First-principles data

Compound & Space group & Case & Method & Remark & Result \\
\hline
PF$_{3}$ adlayer on the Pt(111) surface & - & periodic surface cell of 1.29 square nanometres & harmonic free energies on RPBE//rev-vdW-DF2 & rough, and ignores reactions & coverage in equilibrium with 10 Pa of PF$_{3}$ at 200 °C 0.0 per nm²; coverage in equilibrium with 10 Pa of PF$_{3}$ at 300 °C 0.0 per nm²; coverage in equilibrium with 10 Pa of PF$_{3}$ at 400 °C 0.0 per nm² \\
rutile TiO2 with 2 Al for Ti and 1 O vacancy in 8 formula units & - & lowest arrangement found, (110) film at -2% biaxial strain, space group Cm, the ideal rutile cell's axes a ≤ b & DFT (LDA) & not checked against measurements & a-axis length 4.496 angstrom; cell parameter along the b axis 4.496 angstrom; c-axis length 2.869 angstrom; volume per formula unit 28.93 Å³; maximum angular distortion of the unit cell from 90° 3.7 deg \\
atomic Cl adsorbed on Al/Ni-terminated NiAl(110) precovered with 6.4 CH per nm² & - & periodic surface cell of 0.94 square nanometres & rev-vdW-DF2 & this method missed its lab check on clean surfaces; the surface itself rearranges; the layer has a lower arrangement that the search missed & E$_{ads}$ (negative if bound) -3.39 eV; shift in adsorption energy vs. the clean surface (positive if weaker) -0.07 eV \\
bare W(110) surface relative to amorphous TiO$_{2}$ with 4.1 OH nm⁻² & - & initial uptake of tetrakis(dimethylamido)hafnium with no inhibitor, precursor gas at 10 Pa & transition-state theory on rev-vdW-DF2//r2SCAN+rVV10 (no better than guessing on published processes) & this method missed its lab check on sticking probabilities; first steps on ideal surfaces, not a film's selectivity; one patch of a glass that a learned potential made; this approach missed its lab check on selectivity; uptake on W(110) may be too high & log10 of the W(110)/TiO$_{2}$ uptake rate ratio at 150 °C 0.0; log10 of the W(110)/TiO$_{2}$ uptake rate ratio at 250 °C 0.0; log10 of the W(110)/TiO$_{2}$ uptake rate ratio at 350 °C 0.0 \\
Sn interstitial in a-SiO$_{2}$ & - & q = +1, midgap Fermi level, mean over the most stable site in each supercell & DFT (r2SCAN) & not checked against measurements; a learned potential made the glass & solution energy referenced to bulk Sn 2.10 eV; E$_{sol}$ (ref. free Sn atom) -1.03 eV \\
cubic Laves phase LaIr$_{2}$ & - & at the r2SCAN equilibrium geometry & PBEsol + Boltzmann transport with a constant mean free path & the same calculation in r2SCAN missed its lab check & 1/(e·abs(mean R$_{H}$)) at 295 K 2.16 ×10²² cm⁻³; carrier Hall mobility normalised to a mean free path of 1 nm at 295 K 0.942 cm²/Vs \\
low-density amorphous InGaZnO$_{4}$ (4.75 g/cm³) & - & O atom (bonded to 2 In and 1 Ga at 1.80 to 2.13 Å), defect-free quenched configuration #1 & HSE06 on r2SCAN geometries & such values missed their lab check; a learned potential made the glass & ¹⁷O NMR quadrupolar coupling parameter C_Q 4.35 MHz \\
GaF$_{3}$(01-12) with a single GaF$_{3}$ unit added & - & reaction Ga* + F* + Hhfac(g) → Ga(hfac)* + HF(g) at the added Ga atom (originally bonded to 6 F), in-plane supercell area: 2.01 nm2 & rev-vdW-DF2//r2SCAN+rVV10 & not checked against measurements & reaction energy of the ligand uptake step -0.48 eV \\
Si$_{0.5}$Ge$_{0.5}$(100)-(2×1):H surface (initially one H per dimer atom) with HF added at a coverage of 0.8 nm⁻² & - & recoil ejection of F from the surface, PKA: F with 1 F–Si bond to the surface, depth from topmost atom: 0.76 Å, direction: outward normal, cell: 1.22 nm², temperature: 0 K & DFT (r2SCAN) & Bader's method divides the host's own bonds unreliably & pre-recoil average Bader net charge of the silicon atoms bonded to it 1.46 e \\
polar o-phase of Hf$_{0.5}$Zr$_{0.5}$O$_{2}$ (Pca2₁) & - & -1% biaxially strained (111) film, disorder represented by a single Hf$_{16}$Zr$_{16}$O$_{64}$ SQS, concerted polarization flip via Pbcm as the oxygens pass between cations from one side of their plane to the other & DFT (r2SCAN) & not checked against measurements & energy barrier for polarization reversal 156.3 meV per formula unit; P$_{s}$ = ΔP/2 along the c axis 67.3 μC/cm2 \\
gaseous HfF4(py) & - & name: tetrafluoro(pyridine)hafnium & binary-encounter-Bethe (BEB) theory on Hartree-Fock orbitals with an ωB97M-V threshold & not checked against measurements; Hartree-Fock's electronic state may differ from DFT's & maximum total electron-impact ionization cross section 17.2 Å²; electron energy at the ionization cross section maximum 98 eV \\
bare (010) surface of β-Ga$_{2}$O$_{3}$ & - & ligand transfer O* + SiF4 → O-SiF3* + F*, which hands F to a top Ga atom (originally bonded to 3 O), in-plane supercell area: 1.37 nm2 & RPBE//r2SCAN+rVV10 & not checked against measurements; a higher saddle may lie on the way; the saddle covers only a later part of the step; the surface is metastable, as it has a lower form & E$_{a}$ from the adsorbed state 0.07 eV; E$_{TS}$ relative to the separated reactants -0.44 eV \\
cubic diamond (carbon) & - & substitutional Fe dopant (Fe$_\text{C}$), charge-neutral & DFT (PBEsol) & from a small supercell, whose images affect the defect strongly & direction-independent on-site spring constant k of iron 43.9 eV/Å² \\
InP (F-43m) with Si on 3.12% of the In sites (6.1×10²⁰ cm⁻³) & - & periodic array of neutral dopants, at the undoped r2SCAN+rVV10 lattice, no spin-orbit coupling & HSE06 on r2SCAN geometries & not checked against measurements; the Fermi level is uncertain; the sampled k-points may miss some valleys & E$_{F}$ − E$_{C}$ 1.006 eV \\
methylated amorphous SiO$_{2}$ with 2.8 × 10¹⁴ Si-CH$_{3}$/cm² and 1.4 × 10¹⁴ OH/cm² (SiOCH model) & - & reaction OH* + toluidine → C7H8N* + H2O (toluidine = p-toluidine), 1.45 nm² periodic slab model & ωB97M-V//r2SCAN+rVV10 & not checked against measurements; one patch of a glass that a learned potential made; the slab may have a lower form & reaction energy to the adsorbed products, relative to the separated reactants -0.27 eV; ΔE$_{r}$ for non-interacting reactants going to non-interacting products 0.06 eV; energy cost of desorbing the volatile by-product 0.33 eV \\
In$_{2}$O$_{3}$ in the amorphous phase & - & O atom (bonded to 4 In; 3.40 Å from the defect) at an O vacancy (charge 0; the missing O was bonded to 3 In; nearest metals In at 1.8 Å, In at 1.8 Å, In at 2.5 Å, In at 3.4 Å and In at 3.7 Å) & DFT (r2SCAN) & not checked against measurements; a learned potential made the glass; with the core hole its sign may differ & O 1s binding energy shift in the initial-state approximation, relative to the O mean in the pristine film 0.09 eV; initial-state contribution to the O 1s binding energy shift, referenced to the same atom with no defect present -0.22 eV \\
gas-phase formation of WO$_{2}$(C$_{2}$H$_{5}$)Cl and Zn(C$_{2}$H$_{5}$)Cl from WO$_{2}$Cl$_{2}$ and Zn(C$_{2}$H$_{5}$)$_{2}$ via ligand exchange & - & - & ωB97M-V//ωB97X-D3(BJ) & - & Eckart tunnelling correction κ for the highest-energy TS at 100 °C 1; Eckart tunnelling correction κ for the highest-energy TS at 200 °C 1; Eckart tunnelling correction κ for the highest-energy TS at 300 °C 1; Eckart tunnelling correction κ for the highest-energy TS at 400 °C 1 \\
pristine (0001) facet of Ru & - & ordered monolayer of the carboxylic acid C13H26O2 (R-COOH → RCOO* + ½ H2, R = dodecyl) & r2SCAN+rVV10 on rev-vdW-DF2 geometries & not checked against measurements; a small difference, which magnifies errors & reaction energy ΔE$_{r}$ per molecule inserted into the monolayer (from 3.97 to 4.54 molecules/nm², negative if downhill) -3.5 eV; reaction energy ΔE$_{r}$ per molecule inserted into the monolayer (from 4.54 to 5.29 molecules/nm², negative if downhill) -1.3 eV \\
indium(III) antimonide (InSb) & F-43m & As_Sb at the (111) intrinsic stacking fault, net charge 0 e & r2SCAN (VASP) & - & Q$_{Bader}$(As), site nearest the fault plane -0.7 e; closest arsenic–indium contact at the position nearest the plane of the fault 2.703 angstrom; off-site shift Δr(As) at the site closest to the fault 0.01 angstrom; Bader charge of As far from the fault -0.7 e; smallest arsenic–indium separation well away from the fault 2.701 angstrom; distance of the As atom from its ideal site in the bulk-like region far from the fault 0.00 angstrom \\
pair of neutral Co and Pd atoms in vacuum & - & lowest state found, E(AB) − E(A) − E(B) & scalar-relativistic ωB97M-V & not checked against measurements & interaction energy ΔE$_{int}$ at 0.3 Å 7942.0 eV; interaction energy ΔE$_{int}$ at 0.35 Å 5335.6 eV; interaction energy ΔE$_{int}$ at 0.4 Å 3702.5 eV; interaction energy ΔE$_{int}$ at 0.45 Å 2652.3 eV; interaction energy ΔE$_{int}$ at 0.5 Å 1950.6 eV; interaction energy ΔE$_{int}$ at 0.6 Å 1030.1 eV \\
CH$_{3}$C adlayer on the Ni(111) surface & - & periodic surface cell of 0.85 square nanometres & rev-vdW-DF2 & - & electron work function at a surface coverage of 1.2 nm⁻² 4.80 eV; adsorbate Bader charge, averaged over the adlayer, at 1.2 adsorbates/nm² -0.28 e; electron work function at a surface coverage of 3.5 nm⁻² 4.09 eV; adsorbate Bader charge, averaged over the adlayer, at 3.5 adsorbates/nm² -0.31 e; electron work function at a surface coverage of 4.7 nm⁻² 3.86 eV; adsorbate Bader charge, averaged over the adlayer, at 4.7 adsorbates/nm² -0.34 e \\
elemental silver (Ag) & Fm-3m & freestanding nanowire (growth direction [110], diameter 1.03 nm), periodic cell of 14 atoms, current parallel to the wire, at 300 K & PBEsol on rescaled r2SCAN geometries & not checked against measurements & G$_{ball}$ 9.98 G₀; area-normalized ballistic conductance 0.951 ×10¹⁵ S/m²; Sharvin conductance per unit area relative to the bulk value 1.03; σ/σ$_{bulk}$ in the constant relaxation time approximation with τ = τ$_{bulk}$ 0.977 \\
a-InGaZnO (In:Ga:Zn = 3:1:2) & - & O atom (bonded to 1 In, 1 Ga and 2 Zn at 1.97 to 2.24 Å), defect-free quenched configuration #5 & DFT (r2SCAN) & such values missed their lab check; a learned potential made the glass & ¹⁷O NMR quadrupolar coupling parameter C_Q 2.88 MHz; EFG asymmetry parameter η 0.51 \\
diamond cubic silicon & - & Sc interstitial defect (Sc$_\text{i}$), charge 0, spin 3/2, about Td symmetry, nucleus: Si with 4 Si at 2.35 to 2.36 Å, 8.06 Å from the atom with the most spin, mean of 24 alike & hybrid DFT (HSE06) & the ground state is unsure; sensitive to the k-mesh & spin density integrated over the atom's Voronoi cell 0.006 electrons; site-projected net spin of s character (PAW sphere) 0.001 electrons \\
CH$_{3}$CH(CH$_{3}$)NCH$_{2}$ adsorbed on the NiSi (010) facet terminated by nickel and silicon (b axis shortest, c axis longest) & - & - & r2SCAN+rVV10//rev-vdW-DF2 & the same calculation in rev-vdW-DF2 missed its lab check & E$_{ads}$ (negative if bound) -2.91 eV; formation energy taking CH$_{4}$(g), NH$_{3}$(g) and H$_{2}$(g) as reference states 1.80 eV \\
4H-silicon carbide & - & As–N defect pair (As$_\text{Si}$–N$_\text{C}$), 4H polytype, charge 0, on the Si site with 4 C at 1.88 to 1.89 Å and the C site with 4 Si at 1.88 to 1.90 Å, atom: N with 3 Si at 1.73 to 1.77 Å, part of the defect & r2SCAN ΔSCF & such values missed their lab check & N 1s core-level binding energy shift relative to substitutional N on the C site in charge state +1 -2.56 eV; initial-state N 1s binding-energy shift with respect to the N_C defect with charge +1 -2.66 eV; final-state contribution to the N 1s core-level shift relative to N on the C site in charge state +1 0.10 eV \\
monolayer MoS2, with one top S in 16 missing & - & etch step SOCl2(g) → Cl (on 3 Mo) + SOCl (near the surface, with no covalent bond to it) (SOCl2 breaking its S-Cl bond), lateral cell size: 1.40 nm² & transition-state theory on rev-vdW-DF2//r2SCAN+rVV10 & not checked against measurements; the path was followed in a higher electronic state & log₁₀ of the barrier-crossing rate (s⁻¹ per free site) from the gas phase at 250 °C and 1 Torr 3.2; log₁₀ of the barrier-crossing rate (s⁻¹ per free site) from the gas phase at 600 °C and 1 Torr 2.6; log10 of the forward rate constant (s⁻¹) at 25 °C, starting from the adsorbed reactant 10.2; log10 of the forward rate constant (s⁻¹) at 250 °C, starting from the adsorbed reactant 11.1; log10 of the forward rate constant (s⁻¹) at 600 °C, starting from the adsorbed reactant 11.5 \\
bilayer of MoSSe (Se-Mo-S from the bottom) on MoSSe (S-Mo-Se from the bottom) midway between AbA BaB and AbA CbC stacking & - & anion positions in capital letters, lowest atomic plane first & rev-vdW-DF2 & not checked against measurements; sensitive to the choice of valence shells & E − E(AbA BaB) 26.86 meV per unit cell; interlayer gap Δz between the interfacial atomic planes 3.355 angstrom \\
Mn hopping along the Cu/TiN coincidence interface (Cu(111) ∥ TiN(111), N-terminated) & - & 4:3 coincidence cell, rotation angle 30°, TiN strained by -2.4% and -2.4% & DFT (PBEsol) & the same calculation in r2SCAN missed its lab check; an idealized interface & energy barrier for migration along [-101] of the pair formed by Mn on a Cu site and a Cu vacancy 1.06 eV; energy barrier for migration along [1-21] of the pair formed by Mn on a Cu site and a Cu vacancy 1.06 eV \\
gaseous SiCl3(NCO) & - & name: trichloro(isocyanato)silane & ωB97M-V//ωB97X-D3(BJ) & - & N 2p character of the orbital vacated on vertical ionization 41 %; Cl 3p character of the orbital vacated on vertical ionization 34 %; O 2p character of the orbital vacated on vertical ionization 23 %; RMS radius of the orbital vacated by vertical ionization 2.2 angstrom \\
bilayer of α-In2Se3 (fourfold side up) on α-In2Se3 (fourfold side down) midway between AbBcA BaCcB and AbBcA CbAaC stacking & - & compressive normal stress of 1 GPa across the layers, letters run bottom to top, capital letters denote anions & rev-vdW-DF2 & not checked against measurements; a layer's own planes slip at some shifts, so it may keep its form only by symmetry; sensitive to the choice of valence shells & energy (enthalpy) relative to AbBcA BaCcB stacking 36.22 meV per unit cell; interlayer gap Δz between the interfacial atomic planes 2.879 angstrom \\
trimolybdenum silicide (Mo$_{3}$Si) & Pm-3n & interstitial H (H$_\text{i}$) diffusion, excl. tunneling effects & r2SCAN + harmonic transition-state theory & not checked against measurements & log₁₀[D(100 °C)/(m² s⁻¹)] -10.2; log₁₀[D(400 °C)/(m² s⁻¹)] -8.6; log₁₀[D(800 °C)/(m² s⁻¹)] -7.9; activation energy for diffusion from the Arrhenius slope at 400 °C 0.26 eV; log10 of the diffusion pre-exponential factor D$_{0}$ (m²/s) at 400 °C -6.6 \\